Task: estimate the r²SCAN molecular dynamics result for one impact of a neutral 25 eV H atom on (100)-oriented silicon with 13.5 × 10¹⁴ fluorine atoms/cm² added to its bare p(2×2) asymmetric-dimer surface (normal-incidence trajectory, lateral offset 0.72 Å from F (1.0 Å above top) and 1.81 Å from Si (0.2 Å below top), T = 0 K) (remark: not checked against measurements; the slab is thin for this impact; one trajectory, not a mean).
Answer: final number of broken substrate bonds 0.00

Task: estimate the RPBE//r²SCAN+rVV10 result for the etch step *RuF4 + *F → RuF5(g) (the Ru is an adatom, and takes F from the terrace) on RuAl(110) with 9.0 F per nm² on its terrace (1.00 nm² cell) (remark: not checked against measurements; its electronic state is in doubt; r2SCAN+rVV10's magnetism here may be an artefact; the initial surface has a lower form).
Answer: E(adsorbed product, lowest form found) − E(reactant state) 0.01 eV

Q: What does PBEsol + non-self-consistent spin-orbit coupling give for a suspended (111)-oriented film, 0.68 nm in thickness, of Pt in Fm3̄m, no. 225 (3 atomic layers thick, top surface covered by an ordered hydrogen overlayer at 7.5 atoms nm⁻²)?
A: The N(EF) per atom of the conductor is 1.55 states/(eV atom).

Q: What does DFT-r2SCAN give for an In atom (bonded to 5 O and 1 H; to 6 O without the defect; 2.00 Å from the defect) at interstitial H (charge -1; as H on metal; nearest metals In at 2.0 Å, In at 2.0 Å, Ga at 3.0 Å, Ga at 3.2 Å and In at 3.5 Å) in amorphous indium gallium oxide with an atomic In:Ga ratio of 2:1 (remark: not checked against measurements; a learned potential made the glass; usually not the lowest form at this charge; includes a lasting rearrangement of the glass; without the cell's charged background, about 0.2 eV higher per unit of positive charge; with the core hole its sign may differ)?
A: The initial-state In 1s core-level shift (CLS) from the mean In binding energy in the defect-free film is 0.00 eV and the initial-state indium 1s core-electron binding energy minus that of the same atom without the defect is 0.14 eV.